First-principles data

[PBEsol on r2SCAN+rVV10 geometries] orthorhombic (Pca2_1) Hf0.5Zr0.5O2(001) ferroelectric capacitor with W(110) electrodes at zero bias, film 8 cation planes thick, ordered alloying, bcc W at the film's in-plane lattice constant, sharp monodomain, cubic fluorite reference for P, Nb monolayer substituting the top electrode's film-side first plane, polarization pointing from the bottom interface toward the top (remark: the same calculation in HSE06 missed its lab check): electron injection barrier at the electrode from which the polarization points away = 1.21 eV, EC − EF at the interface that the polarisation points towards = 1.01 eV, hole barrier Φh at the interface with negative bound polarization charge = 2.84 eV, hole SBH at the interface on the head side of the polarization vector = 3.04 eV